Compound, Case, Theory, Remark, E_rel w.r.t. monoclinic P21/c bulk and H2O(g) at 0 K [meV per cation]
"freestanding (011)-oriented Hf0.5Zr0.5O2 thin film 12 cation layers thick, cut from the ferroelectric orthorhombic Pca2_1 phase", "3 H2O adsorbed per side and 1 H⁺ moved to the negative side from the positive side for every 37 Å², alternately stacked Hf and Zr planes, polar direction parallel to c", r²SCAN on r²SCAN+rVV10 geometries, not checked against measurements, 21.8
a free-standing (001) film of 2 cation layers cut from tetragonal (P42/nmc) HfO2, "indexed on a 3.6 × 3.6 × 5.2 Å cell, with 2 H2O taken up on each face per 25 Å² cell", one-shot HSE06 on r²SCAN+rVV10 orbitals and geometries, not checked against measurements; it may have no barrier to the lower form; only metastable, 272.6
"freestanding (011)-oriented ZrO2 thin film 8 cation layers thick, cut from the ferroelectric orthorhombic Pca2_1 phase", "polar axis along c, 4 H2O adsorbed on each surface and 1 H⁺ transferred from the positive to the negative surface per 38 Å² cell", one-shot HSE06 on r²SCAN+rVV10 orbitals and geometries, not checked against measurements, -16.6